Computed values

TiPd3In (C2/c)
functional: r2SCAN
reflectance (450 nm): 53 %
reflectance (550 nm): 52 %
reflectance (633 nm): 55 %
reflectance (650 nm): 55 %

YNi₃Al₂ (P6/mmm, hexagonal)
functional: r2SCAN
reflectance (450 nm): 43 %
reflectance (550 nm): 43 %
reflectance (633 nm): 55 %
reflectance (650 nm): 59 %

MgV₂Ir₃ (P4/mmm, tetragonal)
functional: r2SCAN
reflectance (450 nm): 59 %
reflectance (550 nm): 59 %
reflectance (633 nm): 61 %
reflectance (650 nm): 61 %

LaIr₂Al₅ (Immm, orthorhombic)
functional: r2SCAN
reflectance (450 nm): 52 %
reflectance (550 nm): 51 %
reflectance (633 nm): 55 %
reflectance (650 nm): 57 %

Sc₄RuTe (P2₁/m, monoclinic)
functional: r2SCAN
reflectance (450 nm): 45 %
reflectance (550 nm): 45 %
reflectance (633 nm): 46 %
reflectance (650 nm): 46 %

Ba₃In₂Si₃ (Cmcm, orthorhombic)
functional: r2SCAN
reflectance (450 nm): 52 %
reflectance (550 nm): 50 %
reflectance (633 nm): 48 %
reflectance (650 nm): 48 %

Mg₆Ir (Cmcm, orthorhombic)
functional: r2SCAN
reflectance (450 nm): 65 %
reflectance (550 nm): 64 %
reflectance (633 nm): 68 %
reflectance (650 nm): 68 %

Y₂AcS₄ (Cmcm, orthorhombic)
functional: r2SCAN
reflectance (450 nm): 15 %
reflectance (550 nm): 11 %
reflectance (633 nm): 8 %
reflectance (650 nm): 8 %